Crystal; Space group; System; Theory; Result
Sb2(AsO4)(PO4); Pm; start: r²SCAN; G0W0 from r²SCAN; "smallest direct energy gap from single-shot GW with r²SCAN orbitals and eigenvalues 6.06 eV; difference between the direct and fundamental band gaps (G0W0 from r2SCAN) 0.34 eV"
Ba(ClO2)2; C2/m, #12; -; DD-r²SCANH with spin-orbit coupling; calculated energy band gap 6.47 eV